formula	space group	theory	calculated E$_{g}$ [eV]
TiMg$_{14}$CaO$_{16}$	P4/mmm	HSE06	1.64